{"compound": "SiO2/Si3N4 interface model 2", "system": "N dangling bond (backed by two Si) (charge -1; 1.3 Å into the amorphous Si3N4 from the interface; nearest its centre are N at 0.0 Å, Si at 1.7 Å and Si at 1.7 Å) in a stack", "method": "PBEsol on HSE06 geometries", "remark": "atoms' shifts narrowly missed their lab check; one small model of the interface", "initial-state N 1s binding-energy shift caused by the defect (one atom 0.0 Å from the defect's centre) [eV]": -2.11, "initial-state Si 2p binding-energy shift caused by the defect (one atom 1.7 Å from the defect's centre, the lower in value of 2 sorts there) [eV]": -1.11, "initial-state Si 2p binding-energy shift caused by the defect (one atom 1.7 Å from the defect's centre, the higher in value of 2 sorts there) [eV]": -0.76, "initial-state N 1s binding-energy shift caused by the defect (one atom 2.6 Å from the defect's centre) [eV]": -0.12, "initial-state N 1s binding-energy shift caused by the defect (one atom 3.0 Å from the defect's centre) [eV]": -0.98, "initial-state N 1s binding-energy shift caused by the defect (mean over 2 atoms 3.1 Å from the defect's centre, the lower in value of 2 sorts there) [eV]": -0.54}